1. wurtzite GaN, pair made of Ga-site Ca and a H interstitial (Ca_Ga–H_i), charge +1, spin 1/2, about C1 symmetry, nucleus: N with 3 Ga at 1.96 to 1.98 Å and 1 Ca at 2.28 Å, with the most spin: r2SCAN on HSE06 geometries (remark: in a test radical the isotropic part was over 25% off the all-electron value) ¹⁴N Fermi contact hyperfine constant 34.4 MHz, ¹⁴N dipolar HFCC A_dip (A∥ = A_iso + 2A_dip) 25.4 MHz
2. solution-phase oxidation by HO2⁻ of the Ge–Sn linkage in GeF3–SnH3 (a cluster mimicking GeSn, with water as solvent), stepwise oxidation mechanism, 3 additional explicit waters, etchant concentration 1 mol/L: r2SCAN-D4/SMD//B3LYP-D4 (remark: this method missed its lab check; no saddle was found, so a constrained structure stands in for it; in ωB97M-V/SMD it lies below a neighboring minimum, so is no barrier from that side) free energy of the Ge–O bond-forming transition state TS1 relative to the isolated reactants at 25 °C 55.2 kJ mol⁻¹
3. free-standing θ-Al2O3(001) slab (C2/m) with 6 cation layers, NH-substituted ending, 2 surface O exchanged for NH on each face per 34 Å² cell, 2×1, Miller indices referred to a 11.8 × 2.9 × 5.6 Å cell: r2SCAN+rVV10 (remark: not checked against measurements; sensitive to the arrangement of H) ionization potential change ΔI compared with the bare slab (bulk valence band top to vacuum level, both faces averaged) -3.25 eV
4. monoclinic HfO2, pair made of Hf-site Ba and O-site F (Ba_Hf–F_O), 3-coordinate O site, mean O–Hf bond length 2.08 Å, spin-only moments 1 μB (charge +2) and 0 μB (charge +1): DFT-HSE06 (remark: such values missed their lab check) accepting-mode phonon energy ħΩ for charge state +2, along the +2/+1 configuration coordinate 25 meV, ΔE_rel at q = +1, initial geometry q = +2 1.52 eV, Huang-Rhys parameter for charge state +1, from the relaxed geometry of charge state +2 47, accepting-mode phonon energy ħΩ for charge state +1, along the +2/+1 configuration coordinate 29 meV, emission bandwidth at 0 K for electron capture by a center of charge +2 0.59 eV
5. Nb [Im-3m], Rh in solid solution: DFT-r2SCAN (remark: this method missed its lab check) equilibrium activation energy for diffusion by the interstitial mechanism, relative to its most stable site 3.33 eV
6. reaction Al(Me-amd)(CH3)2* → Al(Me-amd)(CH3)* + CH3* on Cu(111), Me-amd: N,N'-dimethylacetamidinate: harmonic transition-state theory on optB88-vdW//rev-vdW-DF2 (remark: the same calculation in rev-vdW-DF2 missed its lab check on barriers) log10 of the reactive sticking coefficient at 300 °C -1.3
7. isolated Rh atom on bare Ge(100) with tilted surface dimers in p(2×2) order, surface reactions not excluded: DFT-PBEsol (remark: the same calculation in r2SCAN+rVV10 missed its lab check; an atom lies within the surface; it reacts with the surface, and a lower structure may well be missing) atomic binding energy to the surface, referenced to the atom in vacuum (positive if bound) 7.30 eV
8. wurtzite ZnO [P6_3mc], pair made of Zn-site Cu and Zn-site Na (Cu_Zn–Na_Zn), charge -1, spin 1/2, about Cs symmetry, nucleus: O with 1 Cu at 1.86 Å, 2 Zn at 1.92 Å and 1 Na at 2.22 Å, 1.86 Å from the atom with the most spin: DD-PBE0 on HSE06 geometries ¹⁷O hyperfine coupling (A_xx + A_yy + A_zz)/3 -30.1 MHz, axial component of the ¹⁷O hyperfine tensor, (A∥ − A_iso)/2 -18.8 MHz, oxygen-17 quadrupole coupling constant (QCC) 4.15 MHz, net spin within the atom's Voronoi cell 0.109 electrons